Simulation summary

Q: What does r²SCAN+rVV10 give for TiK8P4 (space group Fd-3m)?
A: The electron effective mass is 2.30 m₀.

Q: What does r²SCAN+rVV10 give for NpI3Cl (space group Cmcm)?
A: The average Bader volume of Np is 20.8 Å^3, the average Bader volume of I is 49.5 Å^3 and the average Bader volume of Cl is 34.3 Å^3.

Task: estimate the r²SCAN with spin–orbit coupling result for NaHP2O6 (space group C2/c).
Answer: energy separation of the spin-split valence bands 0.00 meV, linear-in-k valence-band spin-splitting parameter 0.00 eV Å, spin-orbit-induced spin splitting in the conduction band 0.00 meV and conduction band spin splitting parameter α_c 0.00 eV Å

Task: estimate the r²SCAN+rVV10 result for Sn3Te (space group P4/mmm).
Answer: 5s-projected electron count per Sn site in the occupied bands 1.6, band center ε_5s − E_F of occupied Sn states -6.95 eV, 5p-projected electron count per Sn site in the occupied bands 2.3, band center ε_5p − E_F of occupied Sn states -3.25 eV, 5s-projected electron count per Te site in the occupied bands 1.8 and band center ε_5s − E_F of occupied Te states -11.85 eV

Q: What does r²SCAN+rVV10 give for Ga3Ba3As5 (space group R-3c)?
A: The E_form is -0.96 eV atom⁻¹.

Task: estimate the r²SCAN+rVV10 result for C10H8Br2Fe (space group P2_1).
Answer: elastic modulus c46 -3.9 GPa

Task: estimate the DFT (r2SCAN) result for Au5Pd6Mg (space group Immm).
Answer: ε′(633 nm) -7.4 and dielectric loss factor ε″ at 633 nm wavelength 17

Q: What does r²SCAN+U give for Ti13O22 (space group P-1)?
A: The E_above_hull is 38 meV atom⁻¹ and the volumetric mass density is 3.89 g/cc.